Computed values

1. trigonal Rh3Pt8Ge in P-3m1: r2SCAN meta-GGA E_form -0.09 eV per atom